formula  space group  system  functional  remark  ΔEf [eV]
KBaCoH6  F-43m  neutral H vacancy, 36-atom cell, from the pure elements  HSE06  doubtful: it includes the strain energy of another functional's geometry  1.0
Ta3Ir5  Cmmm, No. 65  neutral point defect v_Ir (site 1 of 3), 32-atom cell, Ir-rich growth conditions  vdW-DF-C09  doubtful: it includes the strain energy of another functional's geometry  3.0
Nb5W2  I4/mmm, No. 139  neutral point defect v_Nb (site 1 of 3), 35-atom cell, W-rich growth conditions  PBEsol  -  3.1
Ca2Ni3CuGa4  P-4m2  neutral Cu-on-Ga antisite (site 3 of 3), 30-atom cell, from the pure elements  r²SCAN  -  1.1